Task: estimate the r2SCAN meta-GGA result for ZrTi₅ [Cmmm, #65].
Answer: resistivity times mean free path along worst axis 12.1 ×10⁻¹⁶ Ω m²

Task: estimate the r2SCAN meta-GGA result for RhPt₈ [I4/mmm, #139].
Answer: resistivity times mean free path along worst axis 5.80 ×10⁻¹⁶ Ω m² and spin polarisation of current 11 %

Q: What does r2SCAN meta-GGA give for ScPd2Ga [P63/mmc]?
A: The resistivity times mean free path along worst axis is 15.4 ×10⁻¹⁶ Ω m².

Q: What does r2SCAN meta-GGA give for Ca₂ZnGa₃ [Cm, #8]?
A: The resistivity times mean free path along worst axis is 28.2 ×10⁻¹⁶ Ω m².

Task: estimate the r2SCAN meta-GGA result for La₁₂MgAl₃ [P4/mmm, #123].
Answer: resistivity times mean free path along worst axis 18.9 ×10⁻¹⁶ Ω m²

Task: estimate the r2SCAN meta-GGA result for La₆AuIn₃ [Pnnm, #58].
Answer: resistivity times mean free path along worst axis 55.4 ×10⁻¹⁶ Ω m²

Q: What does r2SCAN meta-GGA give for Au₂RhIn [P4/mmm, #123]?
A: The resistivity times mean free path along worst axis is 45.5 ×10⁻¹⁶ Ω m².

Task: estimate the r2SCAN meta-GGA result for Pt₂Si₃ [P6₃/mmc, #194].
Answer: resistivity times mean free path along worst axis 20.6 ×10⁻¹⁶ Ω m²

Task: estimate the r2SCAN meta-GGA result for ordered Mg₁.₅Zn₁.₅In₄ [Immm, #71].
Answer: resistivity times mean free path along worst axis 13.7 ×10⁻¹⁶ Ω m²

Q: What does r2SCAN meta-GGA give for Fe₃InGe₂ [P6/mmm, #191]?
A: The resistivity times mean free path along worst axis is 36.1 ×10⁻¹⁶ Ω m².

Q: What does r2SCAN meta-GGA give for Mg4AgZn2 [R-3m]?
A: The resistivity times mean free path along worst axis is 13.4 ×10⁻¹⁶ Ω m².

Q: What does r2SCAN meta-GGA give for Y5ScAl4 [P4/mmm]?
A: The resistivity times mean free path along worst axis is 68.1 ×10⁻¹⁶ Ω m² and the spin polarisation of current is 29 %.

Q: What does r2SCAN meta-GGA give for Tb3Pt2Ga9 [Immm]?
A: The resistivity times mean free path along worst axis is 35.3 ×10⁻¹⁶ Ω m².

Task: estimate the r2SCAN meta-GGA result for TaV2Au2 [I4/mmm].
Answer: resistivity times mean free path along worst axis 26.4 ×10⁻¹⁶ Ω m²

Task: estimate the r2SCAN+rVV10 result for ordered Sc₂Te₂.₅Se₀.₅ [C2/m, #12].
Answer: resistivity times mean free path along worst axis 124 ×10⁻¹⁶ Ω m²

Task: estimate the r2SCAN meta-GGA result for Sc₄Ru₅Ga [P4/mmm, #123].
Answer: resistivity times mean free path along worst axis 13.8 ×10⁻¹⁶ Ω m²

Task: estimate the r2SCAN meta-GGA result for Ta₂V₁₁ [R-3m, #166].
Answer: resistivity times mean free path along worst axis 22.2 ×10⁻¹⁶ Ω m² and spin polarisation of current -12 %

Task: estimate the r2SCAN meta-GGA result for YNiZnGa₂ [I-4m2, #119].
Answer: resistivity times mean free path along worst axis 10.8 ×10⁻¹⁶ Ω m²

Task: estimate the r2SCAN meta-GGA result for YFe₃Co₂ [P6/mmm, #191].
Answer: resistivity times mean free path along worst axis 14.8 ×10⁻¹⁶ Ω m² and spin polarisation of current 27 %

Q: What does r2SCAN meta-GGA give for MnPd₁₂Pt₃ [P4/mmm, #123]?
A: The resistivity times mean free path along worst axis is 14.5 ×10⁻¹⁶ Ω m² and the spin polarisation of current is 32 %.

Task: estimate the r2SCAN meta-GGA result for AuIn8Sn2 [C2/m].
Answer: resistivity times mean free path along worst axis 17.2 ×10⁻¹⁶ Ω m²

Q: What does r2SCAN meta-GGA give for TiTaN₂ [P4/mmm, #123]?
A: The resistivity times mean free path along worst axis is 5.05 ×10⁻¹⁶ Ω m².

Task: estimate the r2SCAN meta-GGA result for Ca₂Rh₂Sn [C2/c, #15].
Answer: resistivity times mean free path along worst axis 51.9 ×10⁻¹⁶ Ω m²

Q: What does r2SCAN+rVV10 give for La₂AsSe [I4₁/amd, #141]?
A: The resistivity times mean free path along worst axis is 22.2 ×10⁻¹⁶ Ω m².

Q: What does r2SCAN meta-GGA give for Hf₆RuSi₂ [P-62m, #189]?
A: The resistivity times mean free path along worst axis is 21.9 ×10⁻¹⁶ Ω m².

Q: What does r2SCAN meta-GGA give for Ti2Ta8Ru [C2/m]?
A: The resistivity times mean free path along worst axis is 11.7 ×10⁻¹⁶ Ω m².

Task: estimate the r2SCAN meta-GGA result for Ti₄NSe₅ [C2/m, #12].
Answer: resistivity times mean free path along worst axis 148 ×10⁻¹⁶ Ω m²

Q: What does r2SCAN meta-GGA give for YAu₄Al₃ [P4/mmm, #123]?
A: The resistivity times mean free path along worst axis is 14.8 ×10⁻¹⁶ Ω m².

Q: What does r2SCAN meta-GGA give for La2Ni4GaSb3 [P-4m2]?
A: The resistivity times mean free path along worst axis is 26.9 ×10⁻¹⁶ Ω m².

Q: What does r2SCAN meta-GGA give for Y₂Ru₂Ga [Immm, #71]?
A: The resistivity times mean free path along worst axis is 21.5 ×10⁻¹⁶ Ω m².

Q: What does r2SCAN meta-GGA give for AgMnCrS₄ [Imma, #74]?
A: The resistivity times mean free path along worst axis is 150 ×10⁻¹⁶ Ω m² and the spin polarisation of current is 100 %.

Task: estimate the r2SCAN meta-GGA result for ScCoRuP₂ [I-4m2, #119].
Answer: resistivity times mean free path along worst axis 17.1 ×10⁻¹⁶ Ω m²